Calculated properties

At the r²SCAN+D3(BJ) level, Mo₃ReS₆Te₂ (Cm) (under 2 GPa pressure) shows a mean atomic volume of 19 Å3/atom. At the PBEsol+D3(BJ) level, Te₂BiAsCl₂ (Cm) shows a calculated bandgap energy of 0.8 eV. At the r²SCAN level, ordered Mg₀.₂₅Hg₀.₇₅S₀.₅Se₀.₅ (R3m) shows a formation enthalpy of -0.5 eV/atom. At the EAM (force field) level, Pt₂NiAg₃ (C2/m) shows a lowest zone-center optical phonon frequency (negative if imaginary) of 73.87 cm-1.